First-principles data

Q: What does rev-vdW-DF2 give for atomic Cl on Rh(100) (remark: this method missed its lab check)?
A: The adsorbate binding energy (negative = attractive) is -3.83 eV and the formation energy with HCl(g) and H2(g) as reference states is -1.56 eV.

Task: estimate the r2SCAN+rVV10//rev-vdW-DF2 result for N2H4 adsorbed on Ru(0001) precovered with 2.9 PF3 per nm² (1.02 nm² cell) (remark: the same calculation in rev-vdW-DF2 missed its lab check on clean surfaces).
Answer: adsorbate binding energy (negative = attractive) -2.18 eV and change in adsorbate binding energy from the clean surface (positive = weakened, negative = strengthened) -0.26 eV

Q: What does r2SCAN+rVV10//rev-vdW-DF2 give for CH3 adsorbed on CO-precovered Mo(321) with 9.0 CO per nm² (1.11 nm² cell) (remark: the same calculation in rev-vdW-DF2 missed its lab check on clean surfaces; the layer has a lower arrangement that the search missed; the search may have missed a lower arrangement of the layer)?
A: The adsorbate binding energy (negative = attractive) is -2.15 eV.

Q: What does optB88-vdW//rev-vdW-DF2 give for SiH2I2 on Co/Si-terminated CoSi(100) with 4.3 preadsorbed PF3 per nm² (1.17 nm² cell) (remark: the same calculation in rev-vdW-DF2 missed its lab check on clean surfaces)?
A: The adsorbate binding energy (negative = attractive) is -1.06 eV.

Task: estimate the HSE06-D3//r2SCAN+rVV10 result for Cl2 on the fluorinated anatase TiO2(101) surface, terminal F 5.2 nm⁻², bridging F 5.2 nm⁻² (coverage 0.86 per nm², intact) (remark: not checked against measurements).
Answer: electronic adsorption energy ΔE_ads, exothermic negative -0.29 eV

Q: What does optB88-vdW//rev-vdW-DF2 give for (CH3)2NNH2 on the hfac-covered Ir(111) surface (1.9 hfac nm⁻²) (1.61 nm² cell, hfac: hexafluoroacetylacetonate) (remark: the same calculation in rev-vdW-DF2 missed its lab check on clean surfaces)?
A: The adsorbate binding energy (negative = attractive) is -2.32 eV.

Q: What does optB88-vdW//rev-vdW-DF2 give for CH3 on Al/Ni-terminated NiAl(110) with 1.2 iPr-amd nm⁻² preadsorbed (1.64 nm² cell, iPr-amd: N,N'-diisopropylacetamidinate) (remark: the same calculation in rev-vdW-DF2 missed its lab check on clean surfaces)?
A: The adsorbate binding energy (negative = attractive) is -1.52 eV.

Q: What does RPBE//rev-vdW-DF2 give for HI adsorbed on the Al-terminated (001) face of θ-CuAl2 after iodine preadsorption to 6.8 atoms per nm² (1.46 nm² cell) (remark: the same calculation in rev-vdW-DF2 missed its lab check on clean surfaces)?
A: The adsorbate binding energy (negative = attractive) is 0.09 eV.

Task: estimate the RPBE//rev-vdW-DF2 result for Al(CH3)3 adsorbed on Al-terminated Al3Ti(110) precovered with 15.0 F per nm² (1.4 nm² cell) (remark: the same calculation in rev-vdW-DF2 missed its lab check on clean surfaces; the surface itself rearranges; the layer has a lower arrangement that the search missed; may include a further rebuilding of the surface).
Answer: adsorbate binding energy (negative = attractive) -0.31 eV

Q: What does HSE06-D3//r2SCAN+rVV10 give for N2H4 adsorbed at the a-HfO2 surface with an F density of 6.7 per nm² (coverage 0.84 per nm², intact) (remark: not checked against measurements; one small patch, and a learned potential made the glass; the surface is metastable, as it has a lower form; a bond of the surface opens)?
A: The electronic adsorption energy ΔE_ads, exothermic negative is -1.77 eV.

Task: estimate the RPBE-D3//r2SCAN+rVV10 result for CH3 on H-terminated Si(111), all top-layer Si dangling bonds capped by H (coverage 0.87 per nm², intact) (remark: not checked against measurements; at best metastable, as a reacted form is lower in r2SCAN+rVV10; a bond of the surface opens).
Answer: electronic adsorption energy ΔE_ads, exothermic negative -0.52 eV

Task: estimate the rev-vdW-DF2 result for CH3_ad on the IrAl(110) facet terminated by both Al and Ir and already bearing F adatoms at an areal density of 9.8 nm⁻² (1.02 nm² cell) (remark: this method missed its lab check on clean surfaces; the surface itself rearranges; the layer rearranges into a higher form than its reference, and a lower one may exist; an adsorbed state may be short-lived; the layer has a lower arrangement that the search missed; the search may have missed a lower arrangement of the layer; may include a further rebuilding of the surface).
Answer: adsorbate binding energy (negative = attractive) -2.05 eV and change in adsorbate binding energy from the clean surface (positive = weakened, negative = strengthened) 0.00 eV

Task: estimate the HSE06-D3//r2SCAN+rVV10 result for Si(OEt)4 adsorbed on bare GaN(10-10) (coverage 0.55 per nm², intact) (remark: not checked against measurements; partly dissociated, with a bond stretched by over 18%).
Answer: electronic adsorption energy ΔE_ads, exothermic negative -3.79 eV

Task: estimate the rev-vdW-DF2//r2SCAN+rVV10 result for InMe3 adsorbed on hydroxylated monoclinic ZrO2(001), with 7.5 bridging OH per nm² (coverage 0.93 per nm², intact) (remark: not checked against measurements).
Answer: electronic adsorption energy ΔE_ads, exothermic negative -0.88 eV

Q: What does rev-vdW-DF2//r2SCAN+rVV10 give for ZrCl4 on the clean rutile GeO2(110) surface (coverage 0.93 per nm², intact) (remark: not checked against measurements; depends on the slab's thickness)?
A: The electronic adsorption energy ΔE_ads, exothermic negative is -1.91 eV.

Task: estimate the rev-vdW-DF2//r2SCAN+rVV10 result for CO2 on the (111) face of fluorinated bixbyite In2O3 with 3.4 bridging F/nm² (coverage 0.56 per nm², intact) (remark: not checked against measurements; a bond of the surface opens).
Answer: electronic adsorption energy ΔE_ads, exothermic negative -0.15 eV

Q: What does r2SCAN+rVV10//rev-vdW-DF2 give for SiHCl3 adsorbed on Ru/Si-terminated CsCl-type RuSi(110) precovered with 12.3 F per nm² (0.97 nm² cell) (remark: the same calculation in rev-vdW-DF2 missed its lab check on clean surfaces; the surface itself rearranges; the layer rearranges into a lower form than its reference; may include a further rebuilding of the surface)?
A: The adsorbate binding energy (negative = attractive) is -0.49 eV.

Task: estimate the RPBE//rev-vdW-DF2 result for Ru(Me-amd)2(CO)2 adsorbed on Al-terminated RuAl(100) precovered with 14.9 Al per nm² (1.61 nm² cell, Me-amd: N,N'-dimethylacetamidinate) (remark: the same calculation in rev-vdW-DF2 missed its lab check on clean surfaces; the surface itself rearranges; the layer is metastable).
Answer: adsorbate binding energy (negative = attractive) 0.13 eV

Q: What does RPBE//rev-vdW-DF2 give for MoO2Cl2 on Si-terminated Mo3Si(110) with 8.9 preadsorbed Si atoms per nm² (1.35 nm² cell) (remark: the same calculation in rev-vdW-DF2 missed its lab check on clean surfaces; an adsorbed state may be short-lived)?
A: The adsorbate binding energy (negative = attractive) is -1.01 eV.

Task: estimate the rev-vdW-DF2 result for MoI4 adsorbed on the silicon-terminated (112) face of tetragonal MoSi2 already covered with 5.6 iodine atoms per square nanometer (1.24 nm² cell) (remark: this method missed its lab check on clean surfaces; the surface itself rearranges; an adsorbed state may be short-lived; the search may have missed a lower arrangement of the layer).
Answer: adsorbate binding energy (negative = attractive) -0.53 eV

Task: estimate the ωB97M-V//r2SCAN+rVV10 result for RuCp2 adsorbed on bare β-Si3N4(10-10) (coverage 0.76 per nm², intact) (remark: not checked against measurements).
Answer: electronic adsorption energy ΔE_ads, exothermic negative -1.94 eV